{"compound": "MoTe", "space_group": "P63/m, hexagonal", "method": "r²SCAN+rVV10", "computed E_gap [eV]": 0.00}
{"compound": "Bi2FeAlO6", "space_group": "P21/c, monoclinic", "method": "r²SCAN+U", "volume [A^3/atom]": 11.5}
{"compound": "MnOF", "space_group": "Pmmn, orthorhombic", "method": "r²SCAN+rVV10", "formation enthalpy [eV/atom]": -2.39}
{"compound": "ZnMn2O3", "space_group": "P-4m2, tetragonal", "method": "r²SCAN", "volume [A^3/atom]": 12.4}
{"compound": "Na2Co2SnSe5", "space_group": "C2, monoclinic", "method": "BEEF-vdW", "volume [A^3/atom]": 27.6}
{"compound": "MnCrS2", "space_group": "C2/m", "method": "r²SCAN", "formation enthalpy [eV/atom]": -0.95}
{"compound": "Zr6TiMo9Si2", "space_group": "P-3m1, trigonal", "method": "GGA-PBE", "net magnetization [μB/atom]": 0.00}
{"compound": "Li2BeO2", "space_group": "Iba2, orthorhombic", "method": "r²SCAN", "volume [A^3/atom]": 7.7}